r2SCAN meta-GGA gives thiospinel iron indium sulfide a gap slope with pressure of -29.3 meV/GPa, a calculated gap slope with log volume of 2.26 eV, a calculated least direct gap slope with log volume of 2.26 eV, a log moment slope with log volume of 0.11 and a hydrostatic bulk modulus of 77.0 GPa.
r2SCAN+U predicts that Mg2MnO2(BO3) (Pbam) has a gap slope with pressure of 7.9 meV/GPa, a calculated gap slope with log volume of -1.31 eV, a calculated least direct gap slope with log volume of -1.31 eV, a log moment slope with log volume of 0.24 and a hydrostatic bulk modulus of 166 GPa.